With GGA-PBE, we obtain for a (001)-oriented rutile RuO2 surface (9.4 Å thick film) a ⟨dNN⟩ of 1.906 angstrom, a slab thickness d between the centres of the outermost atoms of 7.657 angstrom and a separation of the closest pair of atoms of 1.839 angstrom.
Calculations on a (110)-oriented AlYSi surface in Cmcm (7.4 Å thick film) with GGA-PBEsol yield a ⟨dNN⟩ of 2.677 angstrom, a slab thickness d between the centres of the outermost atoms of 6.698 angstrom and a separation of the closest pair of atoms of 2.561 angstrom.
With GGA-PBE, we obtain for the (11-20) surface of InGaNAs in P3m1 (5.6 Å film) a ⟨dNN⟩ of 2.170 angstrom, a slab thickness d between the centres of the outermost atoms of 4.789 angstrom and a separation of the closest pair of atoms of 1.914 angstrom.
With GGA-PBEsol, we obtain for a (11-20)-oriented Zn3Cd2S5 surface in R3m (3.9 Å thick film) a ⟨dNN⟩ of 2.282 angstrom, a slab thickness d between the centres of the outermost atoms of 2.633 angstrom and a separation of the closest pair of atoms of 2.237 angstrom.
With GGA-PBE, we obtain for a (100)-oriented CoMo2S4 surface in C2/m (5.6 Å thick film) a ⟨dNN⟩ of 2.214 angstrom, a slab thickness d between the centres of the outermost atoms of 4.670 angstrom and a separation of the closest pair of atoms of 2.183 angstrom.
Calculations on a sheet of SnHfS3Se in Cm (N = 2 layers) with PBE+D3(BJ) yield a ⟨dNN⟩ of 2.573 angstrom, a z_max − z_min of the atomic positions of 9.011 angstrom and an average interlayer spacing of 5.905 angstrom.
With GGA-PBE, we obtain for a (010)-oriented CdSn2SeTe2 surface in P21/m (4.4 Å thick film) a ⟨dNN⟩ of 2.823 angstrom, a slab thickness d between the centres of the outermost atoms of 2.718 angstrom and a separation of the closest pair of atoms of 2.714 angstrom.
With GGA-PBEsol, we obtain for a (110)-oriented fcc Cu surface (6.3 Å thick film) a ⟨dNN⟩ of 2.456 angstrom, a slab thickness d between the centres of the outermost atoms of 4.888 angstrom and a separation of the closest pair of atoms of 2.444 angstrom.
With GGA-PBEsol, we obtain for a (010)-oriented CoMoTi surface in Ima2 (11.7 Å thick film) a ⟨dNN⟩ of 2.439 angstrom, a slab thickness d between the centres of the outermost atoms of 10.33 angstrom and a separation of the closest pair of atoms of 2.349 angstrom.
With GGA-PBEsol, we obtain for the (11-20) surface of Y2ScAlO6 in P-6m2 (5.3 Å film) a ⟨dNN⟩ of 1.961 angstrom, a slab thickness d between the centres of the outermost atoms of 3.598 angstrom and a separation of the closest pair of atoms of 1.771 angstrom.
Calculations on a (10-10)-oriented wurtzite CdTe surface in P63mc (4.0 Å thick film) with r2SCAN meta-GGA yield a ⟨dNN⟩ of 2.771 angstrom, a slab thickness d between the centres of the outermost atoms of 2.053 angstrom and a separation of the closest pair of atoms of 2.771 angstrom.
Calculations on a (010)-oriented Mo2W3 surface in Fmmm (4.5 Å thick film) with r2SCAN meta-GGA yield a ⟨dNN⟩ of 2.583 angstrom, a slab thickness d between the centres of the outermost atoms of 2.160 angstrom and a separation of the closest pair of atoms of 2.512 angstrom.
With r²SCAN+D3(BJ), we obtain for a sheet of TiHf2S6 in C2/m (N = 2 layers) a ⟨dNN⟩ of 2.474 angstrom, a z_max − z_min of the atomic positions of 8.768 angstrom and an average interlayer spacing of 5.840 angstrom.
Calculations on the (110) surface of CrZrN2 in P4/mmm (8.8 Å film) with GGA-PBEsol yield a ⟨dNN⟩ of 2.102 angstrom, a slab thickness d between the centres of the outermost atoms of 6.688 angstrom and a separation of the closest pair of atoms of 2.032 angstrom.
Calculations on a (010)-oriented WNb3Si8 surface in Immm (4.1 Å thick film) with GGA-PBE yield a ⟨dNN⟩ of 2.504 angstrom, a slab thickness d between the centres of the outermost atoms of 2.498 angstrom and a separation of the closest pair of atoms of 2.435 angstrom.
With GGA-PBEsol, we obtain for the (11-20) surface of CdMgSTe in P3m1 (8.6 Å film) a ⟨dNN⟩ of 2.509 angstrom, a slab thickness d between the centres of the outermost atoms of 7.426 angstrom and a separation of the closest pair of atoms of 2.368 angstrom.
Calculations on a (100)-oriented MoW2Si6 surface in C2/m (11.8 Å thick film) with GGA-PBE yield a ⟨dNN⟩ of 2.509 angstrom, a slab thickness d between the centres of the outermost atoms of 11.37 angstrom and a separation of the closest pair of atoms of 2.356 angstrom.
With GGA-PBEsol, we obtain for the (100) surface of BaNi2PAs in I4mm (7.9 Å film) a ⟨dNN⟩ of 2.414 angstrom, a slab thickness d between the centres of the outermost atoms of 6.335 angstrom and a separation of the closest pair of atoms of 2.132 angstrom.
Calculations on the (100) surface of Ni2Cu5 in C2/m (8.2 Å film) with GGA-PBEsol yield a ⟨dNN⟩ of 2.436 angstrom, a slab thickness d between the centres of the outermost atoms of 7.473 angstrom and a separation of the closest pair of atoms of 2.385 angstrom.
Calculations on the (110) surface of FeCoPd2 in Pmmm (8.7 Å film) with GGA-PBE yield a ⟨dNN⟩ of 2.542 angstrom, a slab thickness d between the centres of the outermost atoms of 6.636 angstrom and a separation of the closest pair of atoms of 2.420 angstrom.
With GGA-PBEsol, we obtain for a (010)-oriented Al3Zn2 surface in Immm (7.1 Å thick film) a ⟨dNN⟩ of 2.746 angstrom, a slab thickness d between the centres of the outermost atoms of 5.485 angstrom and a separation of the closest pair of atoms of 2.742 angstrom.
Calculations on a (100)-oriented Al2Ga3AsSb4 surface in Imm2 (6.4 Å thick film) with GGA-PBEsol (remark: doubtful: the cell's symmetry or starting geometry may have kept it from a lower structure) yield a ⟨dNN⟩ of 2.598 angstrom, a slab thickness d between the centres of the outermost atoms of 4.887 angstrom and a separation of the closest pair of atoms of 2.453 angstrom.
Calculations on a sheet of Sb2SSeTe in R3m (N = 2 layers) with PBE+D3(BJ) yield a ⟨dNN⟩ of 2.856 angstrom, a z_max − z_min of the atomic positions of 16.39 angstrom and an average interlayer spacing of 9.525 angstrom.
With GGA-PBEsol, we obtain for the (001) surface of α-cristobalite SiO2 in P41212 (5.3 Å film) a ⟨dNN⟩ of 1.571 angstrom, a slab thickness d between the centres of the outermost atoms of 3.891 angstrom and a separation of the closest pair of atoms of 1.523 angstrom.
Calculations on a (100)-oriented CdLaCsN2 surface in Cmc21 (7.4 Å thick film) with GGA-PBEsol yield a ⟨dNN⟩ of 2.381 angstrom, a slab thickness d between the centres of the outermost atoms of 6.787 angstrom and a separation of the closest pair of atoms of 2.108 angstrom.
With GGA-PBEsol, we obtain for a (101)-oriented Co2EuAs2 surface in I4/mmm (7.4 Å thick film) a ⟨dNN⟩ of 2.393 angstrom, a slab thickness d between the centres of the outermost atoms of 6.449 angstrom and a separation of the closest pair of atoms of 2.214 angstrom.
Calculations on the (010) surface of Ge7C in Cm (9.5 Å film) with GGA-PBEsol yield a ⟨dNN⟩ of 2.207 angstrom, a slab thickness d between the centres of the outermost atoms of 8.786 angstrom and a separation of the closest pair of atoms of 1.885 angstrom.
With r2SCAN meta-GGA, we obtain for a (110)-oriented zinc-blende AlN surface (7.8 Å thick film) a ⟨dNN⟩ of 1.836 angstrom, a slab thickness d between the centres of the outermost atoms of 6.140 angstrom and a separation of the closest pair of atoms of 1.779 angstrom.
With GGA-PBEsol, we obtain for a (11-20)-oriented HgCdSeTe surface in P3m1 (6.7 Å thick film) a ⟨dNN⟩ of 2.645 angstrom, a slab thickness d between the centres of the outermost atoms of 4.975 angstrom and a separation of the closest pair of atoms of 2.576 angstrom.
Calculations on a (100)-oriented B19 IrW surface (11.1 Å thick film) with r2SCAN meta-GGA yield a ⟨dNN⟩ of 2.666 angstrom, a slab thickness d between the centres of the outermost atoms of 8.835 angstrom and a separation of the closest pair of atoms of 2.638 angstrom.
With GGA-PBEsol, we obtain for a (111) film of In3Sc (~13 Å thick, outermost In replaced by Mg) a ⟨dNN⟩ of 3.057 angstrom, a z_max − z_min of the atomic positions of 10.45 angstrom and a substituent–host NN distance in the slab of 3.163 angstrom.
With GGA-PBE, we obtain for the (10-10) surface of V2AlC MAX phase in P63/mmc (5.0 Å film) a ⟨dNN⟩ of 2.165 angstrom, a slab thickness d between the centres of the outermost atoms of 6.288 angstrom and a separation of the closest pair of atoms of 1.999 angstrom.